DFT results

β-Si3N4(0001) surface with 6.0 NH2 and 6.0 NH groups per nm², surface N atom (bonded to 2 H and Si, and to Si of the adsorbate; donating 2 H bonds to N; 0.1 Å below the adsorbate-free surface's top heavy atom) beside intact adsorbed Si2Cl6, adsorption density 0.67 nm⁻² | HSE06 ΔSCF on r2SCAN+rVV10 geometries (remark: its lab check passed, but had no case like this) | N 1s core-electron binding energy (CEBE) from the adsorbate-free substrate's vacuum level on a scale anchored to one measured line 403.32 eV | EB(N 1s) − EB(substrate N 1s) 2.88 eV